DFT results

| crystal | symmetry | method | remark | result |
|---|---|---|---|---|
| CsLiCl2 | No. 129 | r2SCAN+rVV10 | - | ω_max 417 cm-1; maximum ω_LO(Γ) 417 cm-1; average phonon frequency 149 cm-1; Debye temperature from the mean lattice vibrational frequency 286 K; largest phonon DOS gap 36 cm-1; ZPVE 27.7 meV per atom |
| LiYSeS | No. 160 | r2SCAN | - | ω_max 337 cm-1; maximum ω_LO(Γ) 336 cm-1; average phonon frequency 171 cm-1; Debye temperature from the mean lattice vibrational frequency 329 K; largest phonon DOS gap 0 cm-1; ZPVE 31.9 meV per atom |
| CrNbN | P4/nmm | r2SCAN | - | ω_max 630 cm-1; average phonon frequency 335 cm-1; Debye temperature from the mean lattice vibrational frequency 643 K; largest phonon DOS gap 170 cm-1; ZPVE 62.4 meV per atom; constant-volume specific heat capacity at 298 K 0.372 kJ/(kg K) |
| IrSe2F | R3m | r2SCAN+rVV10 | - | ω_max 605 cm-1; maximum ω_LO(Γ) 605 cm-1; average phonon frequency 202 cm-1; Debye temperature from the mean lattice vibrational frequency 387 K; largest phonon DOS gap 242 cm-1; ZPVE 37.5 meV per atom |
| CdIn2SnAs4 | No. 121 | r2SCAN+rVV10 | may be too low, without LO-TO splitting | ω_max 232 cm-1 |
| tantalum(V) fluoride (TaF5) | No. 12 | r2SCAN+rVV10 | - | ω_max 755 cm-1; maximum ω_LO(Γ) 753 cm-1; average phonon frequency 305 cm-1; Debye temperature from the mean lattice vibrational frequency 585 K; largest phonon DOS gap 129 cm-1; ZPVE 56.7 meV per atom |
| Na2Pt(OH)6 | P-3 | r2SCAN+rVV10 | - | ω_max 3611 cm-1; maximum ω_LO(Γ) 3611 cm-1; average phonon frequency 899 cm-1; Debye temperature from the mean lattice vibrational frequency 1724 K; largest phonon DOS gap 2259 cm-1; ZPVE 167.1 meV per atom |
| trimanganese silicide (Mn3Si) | No. 225 | r2SCAN | - | ω_max 370 cm-1; average phonon frequency 247 cm-1; Debye temperature from the mean lattice vibrational frequency 473 K; largest phonon DOS gap 0 cm-1; ZPVE 45.9 meV per atom; constant-volume specific heat capacity at 298 K 0.457 kJ/(kg K) |
| Zr4NbC5 | No. 139 | r2SCAN | - | ω_max 693 cm-1; average phonon frequency 371 cm-1; Debye temperature from the mean lattice vibrational frequency 713 K; largest phonon DOS gap 48 cm-1; ZPVE 69.1 meV per atom; constant-volume specific heat capacity at 298 K 0.363 kJ/(kg K) |
| Sr5Sb3F | No. 140 | r2SCAN+rVV10 | - | ω_max 295 cm-1; maximum ω_LO(Γ) 293 cm-1; average phonon frequency 116 cm-1; Debye temperature from the mean lattice vibrational frequency 222 K; largest phonon DOS gap 46 cm-1; ZPVE 21.6 meV per atom |
| CaB4O6F2 | No. 2 | r2SCAN | - | ω_max 1535 cm-1; maximum ω_LO(Γ) 1528 cm-1; average phonon frequency 617 cm-1; Debye temperature from the mean lattice vibrational frequency 1184 K; largest phonon DOS gap 111 cm-1; ZPVE 114.8 meV per atom |
| CaTe2O5 | No. 14 | r2SCAN | - | ω_max 802 cm-1; average phonon frequency 330 cm-1; Debye temperature from the mean lattice vibrational frequency 633 K; largest phonon DOS gap 38 cm-1; ZPVE 61.3 meV per atom; constant-volume specific heat capacity at 298 K 0.417 kJ/(kg K) |
| Bi4Ti3O12 | Pc | r2SCAN | - | ω_max 863 cm-1; maximum ω_LO(Γ) 863 cm-1; average phonon frequency 316 cm-1; Debye temperature from the mean lattice vibrational frequency 607 K; largest phonon DOS gap 0 cm-1; ZPVE 58.8 meV per atom |
| Ta2GaC MAX phase | - | r2SCAN | - | ω_max 674 cm-1; average phonon frequency 274 cm-1; Debye temperature from the mean lattice vibrational frequency 525 K; largest phonon DOS gap 369 cm-1; ZPVE 50.9 meV per atom; constant-volume specific heat capacity at 298 K 0.187 kJ/(kg K) |
| Ba3Mn2HfO9 | P63/mmc | r2SCAN+U | - | ω_max 788 cm-1; average phonon frequency 324 cm-1; Debye temperature from the mean lattice vibrational frequency 622 K; largest phonon DOS gap 28 cm-1; ZPVE 60.3 meV per atom; constant-volume specific heat capacity at 298 K 0.353 kJ/(kg K) |
| C5H8BF3N2 | No. 11 | r2SCAN+rVV10 | has imaginary modes | ω_max 3297 cm-1; maximum ω_LO(Γ) 3296 cm-1 |
| BaMg3TiN4 | Cm | r2SCAN | - | ω_max 783 cm-1; maximum ω_LO(Γ) 783 cm-1; average phonon frequency 365 cm-1; Debye temperature from the mean lattice vibrational frequency 700 K; largest phonon DOS gap 6 cm-1; ZPVE 67.9 meV per atom |
| FrGeCl3 | No. 160 | r2SCAN+rVV10 | - | ω_max 304 cm-1; maximum ω_LO(Γ) 293 cm-1; average phonon frequency 113 cm-1; Debye temperature from the mean lattice vibrational frequency 218 K; largest phonon DOS gap 31 cm-1; ZPVE 21.1 meV per atom |
| SrMg2FeH8 | No. 164 | r2SCAN | - | ω_max 1916 cm-1; average phonon frequency 796 cm-1; Debye temperature from the mean lattice vibrational frequency 1526 K; largest phonon DOS gap 530 cm-1; ZPVE 148.0 meV per atom; constant-volume specific heat capacity at 298 K 0.694 kJ/(kg K) |
| CdZn2S3 | No. 9 | r2SCAN | - | ω_max 337 cm-1; maximum ω_LO(Γ) 337 cm-1; average phonon frequency 199 cm-1; Debye temperature from the mean lattice vibrational frequency 382 K; largest phonon DOS gap 58 cm-1; ZPVE 37.1 meV per atom |
| Ca2HfSnN4 | No. 10 | r2SCAN | - | ω_max 640 cm-1; average phonon frequency 325 cm-1; Debye temperature from the mean lattice vibrational frequency 623 K; largest phonon DOS gap 0 cm-1; ZPVE 60.4 meV per atom; constant-volume specific heat capacity at 298 K 0.368 kJ/(kg K) |
| SrCaAg2P2 | No. 164 | r2SCAN | - | ω_max 304 cm-1; maximum ω_LO(Γ) 286 cm-1; average phonon frequency 151 cm-1; Debye temperature from the mean lattice vibrational frequency 290 K; largest phonon DOS gap 0 cm-1; ZPVE 28.1 meV per atom |
| zinc platinocyanide (ZnPt(CN)4) | No. 132 | r2SCAN | - | ω_max 2294 cm-1; average phonon frequency 557 cm-1; Debye temperature from the mean lattice vibrational frequency 1068 K; largest phonon DOS gap 1627 cm-1; ZPVE 103.6 meV per atom; constant-volume specific heat capacity at 298 K 0.484 kJ/(kg K) |
| double perovskite Gd2MgIrO6 | - | r2SCAN | may be too low, without LO-TO splitting | ω_max 684 cm-1 |
| CaIn2P2 | No. 194 | r2SCAN | - | ω_max 328 cm-1; maximum ω_LO(Γ) 328 cm-1; average phonon frequency 181 cm-1; Debye temperature from the mean lattice vibrational frequency 347 K; largest phonon DOS gap 0 cm-1; ZPVE 33.6 meV per atom |
| aluminium molybdate (Al2Mo3O12) | No. 60 | r2SCAN | - | ω_max 1044 cm-1; maximum ω_LO(Γ) 1044 cm-1; average phonon frequency 429 cm-1; Debye temperature from the mean lattice vibrational frequency 824 K; largest phonon DOS gap 302 cm-1; ZPVE 79.8 meV per atom |
| Tl2Mn(H2P2O7)2·2H2O | No. 2 | r2SCAN+U | - | ω_max 3447 cm-1; maximum ω_LO(Γ) 3447 cm-1; average phonon frequency 758 cm-1; Debye temperature from the mean lattice vibrational frequency 1455 K; largest phonon DOS gap 861 cm-1; ZPVE 141.1 meV per atom |
| Ni2HfGeO6 | R3 | r2SCAN+U | - | ω_max 757 cm-1; maximum ω_LO(Γ) 757 cm-1; average phonon frequency 372 cm-1; Debye temperature from the mean lattice vibrational frequency 713 K; largest phonon DOS gap 49 cm-1; ZPVE 69.1 meV per atom |
| ZnPtSbO6 | No. 163 | r2SCAN | may be too low, without LO-TO splitting | ω_max 669 cm-1 |
| NaSr3Be3(BO3)3F4 | No. 160 | r2SCAN | - | ω_max 1385 cm-1; maximum ω_LO(Γ) 1385 cm-1; average phonon frequency 488 cm-1; Debye temperature from the mean lattice vibrational frequency 936 K; largest phonon DOS gap 216 cm-1; ZPVE 90.7 meV per atom |
| ZnC4N6 | Pnma | r2SCAN+rVV10 | has imaginary modes | ω_max 2369 cm-1; maximum ω_LO(Γ) 2369 cm-1 |
| Ca2RuSbO6 | No. 14 | r2SCAN | - | ω_max 686 cm-1; maximum ω_LO(Γ) 686 cm-1; average phonon frequency 344 cm-1; Debye temperature from the mean lattice vibrational frequency 659 K; largest phonon DOS gap 23 cm-1; ZPVE 63.9 meV per atom |